Computed values

According to HSE12s, a (11-20)-oriented Al3InN2As2 surface [P3m1] (film thickness 7.3 Å) (remark: doubtful: this k-mesh is coarse for a metal) has an electron affinity (EA) of 4.1 eV.

According to hybrid DFT (HSE06), Hf6FeTe2 [P31m] has a DOS near E_F (about ±0.4 eV) of 0.428 states/eV per atom.

According to DD-RSH-CAM, a neutral Cl vacancy (1-fold site) in MnGe2Cl6 [C2/m] (calculated in a cell of 27 atoms) has a calculated widest DOS gap near the Fermi level E_F of 4.099 eV, a net spin magnetic moment per cell of 14 μ_B and a largest local spin magnetic moment μ_spin of 4.669 μ_B.

According to r2SCAN-L, a (110) slab of La-Y-Ni-Cu compound LaYNiCu [Amm2] (film thickness 8.5 Å) has a DOS near E_F (about ±0.2 eV) of 1.081 states/eV per atom.